WC run on Ca2GeTe3 [Immm, no. 71] finished: calculated band gap = 1.13 eV
HSE06 hybrid DFT run on Co2PtNi2, (110) film, about 7 Å thick (on the ordered crystal's own axes), with Pd for the outermost Pt finished: calculated band gap = 0.00 eV
r²SCAN+rVV10 run on (110)-oriented VMo surface [Pm-3m, no. 221], 12.9 Å thick film finished: calculated band gap = 0.00 eV
GGA-PBEsol run on Ag5Sn [Cmmm], (010) surface, 12.1 Å film finished: calculated band gap = 0.00 eV
SG4 run on RuBiAs [P21/c, no. 14] finished: calculated band gap = 0.00 eV
PBE0 run on LaY3Hf2Zr2O14 [C2/m, no. 12] finished: calculated band gap = 5.64 eV
HSE06 hybrid DFT run on Mn2GeBr6 [C2/m, no. 12], two-dimensional structure, N = 2 layers finished: calculated band gap = 3.73 eV
HSE03 run on BaBiBO4 [C2/m], (110) surface, 9.5 Å film finished: calculated band gap = 3.58 eV
HISS run on (010)-oriented RbGeF2Cl surface [P21/m, no. 11], 9.0 Å thick film finished: calculated band gap = 5.18 eV
HSEsol run on (11-20)-oriented TiZnGa surface [P-6m2, no. 187], 12.5 Å thick film finished: calculated band gap = 0.00 eV
HSE06 hybrid DFT run on Na6H2Cl3F [Cm, no. 8] finished: calculated band gap = 4.76 eV
r2SCAN meta-GGA run on Ti4FeNi, (110)-oriented film, thickness: approx. 8 Å finished: calculated band gap = 0.00 eV
HSE06 hybrid DFT run on (11-20)-oriented ScPt4Al3 surface [R-3m, no. 166], 8.6 Å thick film finished: calculated band gap = 0.00 eV
HSE06 hybrid DFT run on Ti2ZrMoSe8 [C2/m], sheet, 1 layer finished: calculated band gap = 0.00 eV
HSE06 hybrid DFT run on (100)-oriented CsLiCl2 surface [P4/nmm, no. 129], 12.1 Å thick film finished: calculated band gap = 6.02 eV
DFT-LDA run on Cd5S3Te2 [Imm2, no. 44] (remark: doubtful: the gap is so narrow that the bands may be crossed or inverted) finished: calculated band gap = 0.06 eV; vs lab value: CdS0.6Te0.4 (alloy): optical gap 1.54 eV (film, direct allowed transition, Tauc plot)